Calculated properties

Cd₂ZnTe₃ (I4̄m2, no. 119) by GGA-PBE => energy of formation -0.45 eV/atom